## a-SiO2, reaction Si-O + NH3 → Si-NH2 + H-O of one molecule with one Si-O bond, mean over 3 typical bonds
PBE0-D3(BJ) on r²SCAN+rVV10 geometries results
remark: barely checked against measurements; a learned potential made the glass; probably about 0.2 eV too low, to judge by coupled cluster on molecules
transition state energy ETS (referenced to the free gas and pristine glass): 1.76 eV